Calculations on LiSeAsS [Pm] with GGA-PBEsol yield a mean electron effective mass of 0.08 electron masses.